Computed values

DFT-HSE06 gives SrLaAgZn in Pm, No. 6 a volume of 30.4 Å³ per atom.

TPSS predicts that a substitutional bismuth impurity at the polonium site in Cd2SPo in I-42d, No. 122 (sublattice concentration 1/8) (remark: doubtful: the moment doesn't fit the electron count, so bands are partly filled on this k-mesh) has a net spin moment of the cell of 0.774 μB and a largest spin moment on one atom of 0.273 μB.

DFT-r2SCAN predicts that TiIn7As5Sb3 in Cm (close pair) has a net spin moment of the cell of 1.926 μB and a largest spin moment on one atom of 0.847 μB.

DFT-HSE06 predicts that ScZrZn2(110) in P4/mmm, No. 123 (d_slab = 6.9 Å) has a calculated band gap of 0.00 eV.

DFT-HSE06 gives a slab cut parallel to the (0001) plane of MnPt2Ni9 (t_film ≈ 12 Å, surface ∥ parent {111}_cubic, outermost Ni → Co) a density of states within about 0.2 eV of the Fermi level of 0.253 states/eV per atom, a spin polarisation near the Fermi level of -1.36 % and a largest spin moment on one atom of 3.869 μB.

DFT-PBEsol gives a substitutional boron impurity at the carbon site in rock-salt niobium(IV) carbide (sublattice concentration 1/16) a lattice constant a of 4.456 Å, a mean distance from the doped site to its 6 nearest neighbours of 2.251 Å and a change in volume per atom of 0.515 %.

optPBE-vdW gives a substitutional sulfur impurity at the arsenic site (site 1 of 2) in In4P3As in P3m1, No. 156 (sublattice concentration 1/6) a calculated gap between filled and empty levels of 0.000 eV.

PBEsol+DMFT gives an isolated sheet of PbMnBr4 in P2/m, No. 10 (1 monolayer) a largest lasting moment of a d shell in the paramagnet of 4.884 μB and a largest instantaneous moment of a d shell of 4.895 μB.